Computed values

ZrRh3Zn2 (space group P-3m1), hafnium at the zirconium position (HfZr), 1/6 substitution / HSE12s / density of states within about 0.4 eV of the Fermi level 0.280 states/eV per atom
Pt7In (space group Fm-3m), germanium at the indium position (GeIn), 1/4 substitution / vdW-DF-cx / density of states within about 0.4 eV of the Fermi level 1.030 states/eV per atom
Nb4N5 (space group I4/m) / vdW-DF / density of states within about 0.4 eV of the Fermi level 0.248 states/eV per atom
HfMnIrRh (space group F-43m) / r²SCAN / density of states within about 0.4 eV of the Fermi level 0.320 states/eV per atom / spin polarisation near the Fermi level 20.12 % / largest spin moment on one atom 4.163 μB